When Li60BiTa11O60 (space group C2/m) is calculated with DFT (r2SCAN), the mass density is 4.61 g/cm3, the formation energy with respect to competing phases is 5 meV per atom and the cohesive energy E_c is 5.14 eV/atom.

We ran r²SCAN+rVV10 on orthorhombic thorium sesquisulfide (Th2S3) (space group Pnma, no. 62) and found that its mass density is 8.02 g/cm3, its formation energy with respect to competing phases is 5 meV per atom, its cohesive energy E_c is 6.64 eV/atom and its electronic DOS g(E_F) is 0.43 per eV per atom. Experiment gives it a density of 7.87 g/cm³ (Sb2S3 type, theoretical density from lattice parameters, X-ray diffraction).

We ran DFT (r2SCAN) on K2TeO4 (space group I4/mmm) and found that its mass density is 4.30 g/cm3, its formation energy with respect to competing phases is 20 meV per atom and its cohesive energy E_c is 3.73 eV/atom.

When monoclinic Mn2VSbO6 (space group P2_1/c, no. 14) is calculated with r²SCAN+U, the mass density is 5.80 g/cm3 and the formation energy with respect to competing phases is 35 meV per atom.